Computed values

When monoclinic Al6N5P (space group Cm, monoclinic) (biaxial ε_∥ = -2%, (001) plane) is calculated with DFT (PBE), the distance from P to its farthest first-shell neighbor is 2.240 Å and the out-of-plane strain normal to (001) is 1.473 %. When yavapaiite-type BaGeP2O8 (space group C2/m) (-2% uniaxial strain along [100]) is calculated with DFT (PBEsol), the distance from P to its farthest first-shell neighbor is 1.565 Å and the mean ε_trans is 0.274 %. When Al4NPAs2 (space group Cm) (-1.5% biaxial strain in the (001) plane) is calculated with DFT (r2SCAN), the distance from P to its farthest first-shell neighbor is 2.379 Å and the out-of-plane strain normal to (001) is 1.185 %. We ran DFT (PBEsol) on monoclinic ordered GaP0.5As0.5 (space group Cm, monoclinic) (biaxial ε_∥ = +1.2%, (010) plane) and found that its distance from P to its farthest first-shell neighbor is 2.400 Å and its out-of-plane strain normal to (010) is -0.578 %. When In3P2As (space group Cm) (-3% biaxial strain in the (001) plane) is calculated with DFT (PBEsol), the distance from P to its farthest first-shell neighbor is 2.560 Å and the out-of-plane strain normal to (001) is 2.292 %. When monoclinic Ga2AlP3 (space group Cc, monoclinic) (ε_[001] = +1.5%, uniaxial) is calculated with DFT (PBEsol), the distance from P to its farthest first-shell neighbor is 2.377 Å and the mean ε_trans is -0.354 %. When monoclinic Sb2AsPO10 (space group C2, monoclinic) (ε_[001] = -2.25%, uniaxial) is calculated with DFT (PBE), the distance from P to its farthest first-shell neighbor is 1.559 Å and the mean ε_trans is 0.164 %. We ran DFT (PBEsol) on orthorhombic MoFeP (space group Pnma, orthorhombic) and found that its distance from P to its farthest first-shell neighbor is 2.570 Å. When In5GaAs2P4 (space group P1) (-1% uniaxial strain along [010]) is calculated with DFT (PBEsol), the distance from P to its farthest first-shell neighbor is 2.563 Å and the mean ε_trans is 0.271 %. When orthorhombic ordered Ga0.5Al0.5P (space group Pmc21, orthorhombic) (ε_[001] = -1.2%, uniaxial) is calculated with DFT (PBEsol), the distance from P to its farthest first-shell neighbor is 2.362 Å and the mean ε_trans is 0.240 %. When orthorhombic TaNbAsP (space group Imm2, orthorhombic) (biaxial ε_∥ = -3%, (010) plane) is calculated with DFT (PBEsol), the distance from P to its farthest first-shell neighbor is 2.533 Å and the out-of-plane strain normal to (010) is 3.028 %. When orthorhombic In2Ga2P3Sb (space group Amm2, orthorhombic) (biaxial ε_∥ = +2%, (010) plane) is calculated with DFT (PBEsol), the distance from P to its farthest first-shell neighbor is 2.621 Å and the out-of-plane strain normal to (010) is -1.192 %. We ran DFT (r2SCAN) on orthorhombic TaNb3As2P2 (space group Pmm2, orthorhombic) (biaxial ε_∥ = -2.4%, (001) plane) and found that its distance from P to its farthest first-shell neighbor is 2.536 Å and its out-of-plane strain normal to (001) is 2.375 %. We ran DFT (r2SCAN) on orthorhombic In3PAs2 (space group Pmm2, orthorhombic) (biaxial ε_∥ = -2%, (001) plane) and found that its distance from P to its farthest first-shell neighbor is 2.563 Å and its out-of-plane strain normal to (001) is 2.148 %. When Zr4Al2SbP (space group Pm) (+1.5% biaxial strain in the (001) plane) is calculated with DFT (PBEsol), the distance from P to its farthest first-shell neighbor is 2.980 Å and the out-of-plane strain normal to (001) is -1.534 %. We ran DFT (PBE) on Al12Sb3PAs8 (space group Cm) (+0.5% biaxial strain in the (001) plane) and found that its distance from P to its farthest first-shell neighbor is 2.455 Å and its out-of-plane strain normal to (001) is -0.387 %.